Simulation summary

Rh₃In (P6₃/mmc)
functional: SCAN+rVV10
N(E) within ~0.4 eV of E_F: 0.908 states/eV per atom

PbZn3S4 (P-43m), Al substituting for Zn, 1 in 12
functional: hybrid DFT (HSE06)
calculated largest gap near E_F: 1.451 eV
calculated HOMO-LUMO gap: 0.000 eV

ZnTe (P6422), Au substituting for Zn, 1 in 12
functional: SevenNet-0+D3(BJ) (machine-learned potential)
substitution energy: 0.40 eV

B2 LuCd, (110) facet, d_slab = 10.2 Å
functional: PET-MAD-S 1.6 (machine-learned potential)
surface energy γ: 1.24 J m⁻²

SnGe3Se3Te (R3m), (11-20) surface, 8.1 Å film
functional: DFT (LDA)
IP: 5.07 eV

Ir₂NiGa (Fm3̄m), Fe atom occupying an Ir lattice site, 1 out of 16
functional: DFT (r2SCAN)
unit cell dimension a: 5.950 angstrom
doped-site bond distance d_avg, averaged over the 8 nearest neighbours: 2.529 angstrom
relative variation of the volume per atom: -0.371 %

PdCu₃N (Pm3̄m), P atom occupying a N lattice site, 1 out of 7
functional: DFT (r2SCAN)
unit cell dimension a: 3.892 angstrom
doped-site bond distance d_avg, averaged over the 6 nearest neighbours: 2.143 angstrom
relative variation of the volume per atom: 3.825 %

TaMo₂Si₆ (C222), neutral Ta vacancy, 36-atom host supercell, chemical potentials taken from the elemental phases
functional: hybrid DFT (HSE06)
remark: doubtful: it includes the strain energy of another functional's geometry
E_form: 3.54 eV

NbW₃S₃Se₅ (Pm), neutral Se vacancy (site 1 of 5), 24-atom host supercell
functional: rVV10
remark: doubtful: the average over energy may be far from the value at the Fermi level itself, and can even change the other way
N(E) within ~0.4 eV of E_F: 0.189 states/eV per atom

Th₂NAsO (P3m1), neutral Th vacancy (next to 1 N and 3 O), 30-atom host supercell
functional: DFT (r2SCAN)
mean radial shift ⟨Δr⟩ of the defect's first neighbours (negative if inward): 0.334 angstrom
max. displacement of host atoms: 2.077 angstrom

Ga₃PAs₂ (C222₁), (110) facet, d_slab = 15.9 Å
functional: WC
remark: doubtful: it includes the strain energy of another functional's geometry
surface energy γ: 1.03 J m⁻²

RbLiRhF₆ (P312), (112̄0) facet, d_slab = 5.3 Å
functional: r2SCAN+rVV10
surface energy γ: 0.80 J m⁻²

K₂HOBr (P2₁/m), (010) facet, d_slab = 4.2 Å
functional: HISS
CBM depth below vacuum: 1.32 eV

B3AlNAs2P (Amm2)
functional: DFT-PBEsol
polycrystalline transverse sound velocity: 5.053 km s⁻¹
Debye temperature from elastic constants: 714.2 K

Pb2AuI7 (P-1)
functional: DFT (r2SCAN)
volume per atom: 41.0 Å³/atom

InGaBi2 (I-42d)
functional: DFT-PBEsol
N(E) within ~0.2 eV of E_F: 0.093 states/eV per atom
Hill shear modulus: 16.79 GPa
isotropic Young's modulus in the Voigt–Reuss–Hill (VRH) scheme: 44.01 GPa
elastic stiffness c11: 54.01 GPa
elastic stiffness c12: 31.20 GPa
elastic stiffness c13: 31.10 GPa